Computed values

C2 Hf1 Ta1 (space group P-6m2)
functional: LAK
density of states within about 0.4 eV of the Fermi level: 0.262 states/eV per atom

Hf2Ti2NbC3N2 (space group Imm2)
functional: PBE
density of states within about 0.4 eV of the Fermi level: 0.314 states/eV per atom